Computed values

formula	symmetry	method	400–700 nm absorption cross section per volume of a sphere in water in the small-particle limit [μm²/μm³]	700–1350 nm absorption cross section per volume of a sphere in water in the small-particle limit [μm²/μm³]
YRh₂B₂	Fddd	r2SCAN	14	8.7
YAl	Pm-3m	r2SCAN	12	2.5
Zr₈CuAl₂	P4/mmm	r2SCAN	15	4.2
Y2CoRuSi2	P-4m2	r2SCAN	20	6.2
La₂MgSn₈	P4/mmm	r2SCAN	14	2.6
RhIr	C2/m	r2SCAN	6.3	1.6
Au₅Zn₃In	P6₃/mcm	r2SCAN	15	1.8
ScMgAl₂	Cmcm	r2SCAN	13	4.9